DFT results

* orthorhombic ordered Mg₀.₇₅Zn₀.₂₅O (010) in Cmmm, No. 65, MgZnO₂-terminated, with Mg₂O₂ beneath, from the bulk band edges: DFT (r2SCAN) electron affinity 1.28 eV
* triclinic Rb₄B₉S₉ (001) in P1̄, No. 2, Rb-terminated, with S beneath, from the bulk band edges: DFT (r2SCAN) electron affinity 0.90 eV
* trigonal SrMg₅P₄ (101̄0) in P3̄m1, No. 164, terminated by half a layer of SrMg, with Mg₂P₂ beneath, from the bulk band edges: DFT (r2SCAN) electron affinity 1.72 eV
* tetragonal BeCdSn₂As₄ (001) in I4̄2m, No. 121, terminated by half a layer of BeCd, with 2 As beneath, from the bulk band edges: r2SCAN+rVV10 electron affinity 4.97 eV
* tetragonal Hf₂Pd₂InBi (101) in I4̄2d, No. 122, HfBi-terminated, with Pd and HfIn beneath, from the bulk band edges: hybrid DFT (HSE06) electron affinity 3.66 eV
* rhombohedral Al₆Ge₅ (011̄2) in R3̄c, No. 167, Al-terminated, with Ge beneath, from the bulk band edges: hybrid DFT (HSE06) electron affinity 4.08 eV
* orthorhombic CaCN₂ (011) in Pnma, No. 62, N-terminated, with CaC beneath, from the bulk band edges: hybrid DFT (HSE06) electron affinity 0.32 eV
* monoclinic CaYAuTe₃ (101̄) in P2₁/m, No. 11, Ca-terminated, with Te beneath, from the bulk band edges: hybrid DFT (HSE06) electron affinity 3.27 eV
* triclinic C₁₄H₁₈Cu₂N₂O₁₄ (010) in P1̄, No. 2, terminated by half a layer of H, with HO (out of HO₂N), CuO (out of CuCHO), O, HO, O (out of HO) and 2 C beneath, from the bulk band edges: r2SCAN+rVV10 electron affinity 4.93 eV
* Ba3SrIrO6 in R-3c, (10-11) surface, ending in O over BaSr, from the bulk band edges: hybrid DFT (HSE06) electron affinity 1.27 eV
* Ba2MgB2S6 in C2/m, (20-1) surface, ending in S over B, from the bulk band edges: hybrid DFT (HSE06) electron affinity 3.25 eV
* double perovskite Mn₂CrSbO₆ (001), Mn₂O₂-terminated, with 2 O beneath, from the bulk band edges: hybrid DFT (HSE06) electron affinity 2.26 eV
* triclinic ordered Ga₀.₅Al₁.₅O₃ (101) in P1̄, No. 2, GaAl-terminated, with 2 O beneath, from the bulk band edges: hybrid DFT (HSE06) electron affinity 3.29 eV
* orthorhombic BaY₂O₄ (001) in Pnma, No. 62, O-terminated, with O and Ba beneath, from the bulk band edges: DFT (r2SCAN) electron affinity 1.23 eV
* monoclinic Cu₂Al₂TeS₃ (001) in C2, No. 5, S-terminated, with Al beneath, from the bulk band edges: hybrid DFT (HSE06) electron affinity 3.97 eV
* scheelite-type YVO4 in I41/a, (001) surface, ending in 2 O over YV, from the bulk band edges: DFT (r2SCAN) electron affinity 4.39 eV
* orthorhombic K₂GeAs₂ (130) in Ibam, No. 72, K-terminated, with As and As beneath, from the bulk band edges: r2SCAN+rVV10 electron affinity 1.52 eV
* monoclinic ErO(OH), (001) surface plane, O-terminated, with H beneath, from the bulk band edges: DFT (r2SCAN) (remark: 4f levels left out) electron affinity 0.11 eV
* monoclinic Ca₃Ga₂P₄ (100) in C2/c, No. 15, Ga-terminated, with P beneath, from the bulk band edges: hybrid DFT (HSE06) electron affinity 2.72 eV
* orthorhombic CoNb₂O₆ (100) in Pbcn, No. 60, terminated by half a layer of Co, with O beneath, from the bulk band edges: r2SCAN+U electron affinity 2.56 eV
* MgZn3O4 in Pmn21, (110) surface, ending in ZnO over ZnO, ZnO and MgO, from the bulk band edges: hybrid DFT (HSE06) electron affinity 4.06 eV
* monoclinic Cu₂CdSnSeS₃ (010) in Cm, No. 8, terminated by half a layer of CuS, with CuS beneath, from the bulk band edges: DFT (r2SCAN) electron affinity 5.40 eV
* CuGaTeSe in Cc, (11-1) surface, ending in Se over Ga, from the bulk band edges: r2SCAN+rVV10 electron affinity 4.36 eV
* tetragonal Ca₃SnS₄ (001) in P4/mmm, No. 123, SnS-terminated, with CaS beneath, from the bulk band edges: hybrid DFT (HSE06) electron affinity 3.60 eV